First-principles data

[RPBE] Pt diffusion along the coincidence interface of Cu(111) with β-Si3N4(0001), matched at 9:1 surface cells, rotated by 0°, Si3N4 strained by -0.3% and -0.3% (remark: the same calculation in r2SCAN missed its lab check; an idealized interface): ΔE_sub of Pt relative to the most stable Pt state there = 0.00 eV, energy of the Pt_Cu–V_Cu pair relative to the most stable Pt state there = 0.60 eV, energy penalty for Pt as an interstitial or interstitialcy relative to its most stable state there = 0.29 eV